Computed values

r2SCAN run on Nb at a Σ = 7 (321)[-111] symmetric tilt boundary in BCC Mo, substitutional at a Mo site 0.8 Å from the GB plane, one solute per 0.93 nm² (remark: this method missed its lab check) finished: segregation energy from a substitutional site in bulk Mo (negative if bound) = 0.05 eV